Simulation summary

At the PET-OMat-S+D3(BJ) (machine-learned potential) level, GaCl2I (C2/m) (pressure: 4.5 GPa) shows a lowest zone-center optical phonon frequency (negative if imaginary) of -26.72 1/cm.

According to r2SCAN+SOC, LaAgPt2Zn2 (Cccm) has an atomic volume of 18 A^3/atom.

At the r2SCAN level, TaAlCu4 (F-43m) (remark: without LO-TO splitting) shows a highest phonon wavenumber at q = 0 (without LO–TO splitting) of 373 1/cm.

According to PET-OMat-S (machine-learned potential), TaWV2P4 (Fmm2) has a formation energy of -0.7 eV atom⁻¹.

According to r2SCAN, CrW2 (C2/m) (remark: without LO-TO splitting) has a highest phonon wavenumber at q = 0 (without LO–TO splitting) of 290 1/cm.

At the mBEEF level, CaAl2C2 (P-3m1) (-1.2% biaxial strain in the (0001) plane) shows a calculated bandgap of 1.2 eV.

According to PBEsol, Y3ZnIn2Al3 (P-62m) has a formation energy of -0.5 eV atom⁻¹.

At the r2SCAN level, MgHg6Se5Te2 (R3m) (ε_biax = -1.6% in the (0001) plane) shows a strain along the (0001) plane normal of 1.433 %.